Simulation summary

| Compound | Symmetry | Method | Bulk modulus [GPa] | measured |
|---|---|---|---|---|
| Ca2Tm3As3TeS | Cm | r2SCAN | 67 | - |
| 1T-SiTe2 | - | r2SCAN+rVV10 | 33 | - |
| TaC | P63/mmc, #194 | r2SCAN | 333 | TaC (Fm-3m): bulk modulus 330 GPa |
| SnAl2Cu13S16 | Cm, #8 | r2SCAN | 75 | - |